Calculated properties

| Compound | System | Theory | Remark | Result |
|---|---|---|---|---|
| an extra Ag atom in amorphous Ru46W28N26 | relaxed from the largest voids, mean over sites | r2SCAN | this method missed its lab check; a learned potential made the glass; the glass settled further at some sites; single hops understate the barrier to diffusion | activation energy of the lowest-barrier elementary jump 2.03 eV; dissolution energy at the saddle point of the lowest-barrier hop, relative to bulk Ag 3.25 eV |
| B atom inserted into amorphous W₃₉Si₂₃N₃₈ | relaxed from the largest voids, mean over sites | RPBE on r²SCAN geometries | the same calculation in r2SCAN missed its lab check; a learned potential made the glass; some hops end in hardly any well; single hops understate the barrier to diffusion | activation energy of the lowest-barrier elementary jump 1.12 eV; dissolution energy at the saddle point of the lowest-barrier hop, relative to bulk B 1.08 eV |
| Si atom inserted into amorphous Ru₇₂B₂₈ | relaxed from the largest voids, mean over sites | PBEsol on r²SCAN geometries | the same calculation in r2SCAN missed its lab check; a learned potential made the glass; single hops understate the barrier to diffusion | activation energy of the lowest-barrier elementary jump 1.29 eV |
| In atom inserted into amorphous Hf₄₁Si₁₁N₄₈ | relaxed from the largest voids, mean over sites | RPBE on r²SCAN geometries | the same calculation in r2SCAN missed its lab check; a learned potential made the glass; single hops understate the barrier to diffusion | activation energy of the lowest-barrier elementary jump 1.60 eV; dissolution energy at the saddle point of the lowest-barrier hop, relative to bulk In 3.22 eV |
| Si atom inserted into amorphous Ta₄₀W₃₅Si₂₅ | relaxed from the largest voids, mean over sites | RPBE on r²SCAN geometries | the same calculation in r2SCAN missed its lab check; a learned potential made the glass; the glass settled further at some sites; single hops understate the barrier to diffusion | activation energy of the lowest-barrier elementary jump 0.98 eV; dissolution energy at the saddle point of the lowest-barrier hop, relative to bulk Si 1.08 eV |
| an extra La atom in amorphous Ta50N32O18 | relaxed from the largest voids, mean over sites | r2SCAN | this method missed its lab check; a learned potential made the glass; some hops end in hardly any well; the glass settled further at some sites; other atoms move most in some hops; single hops understate the barrier to diffusion | activation energy of the lowest-barrier elementary jump 2.96 eV; dissolution energy at the saddle point of the lowest-barrier hop, relative to bulk La 0.61 eV |
| Mg atom inserted into amorphous Ta₄₀W₃₅Si₂₅ | relaxed from the largest voids, mean over sites | PBEsol on r²SCAN geometries | the same calculation in r2SCAN missed its lab check; a learned potential made the glass; other atoms move most in some hops; the glass settled further at some sites; single hops understate the barrier to diffusion | activation energy of the lowest-barrier elementary jump 1.01 eV; dissolution energy at the saddle point of the lowest-barrier hop, relative to bulk Mg 3.01 eV |
| Ni atom inserted into amorphous Ni₅₅W₄₅ | relaxed from the largest voids, mean over sites | r2SCAN | this method missed its lab check; a learned potential made the glass; a lower path may be missing; single hops understate the barrier to diffusion | activation energy of the lowest-barrier elementary jump 1.65 eV |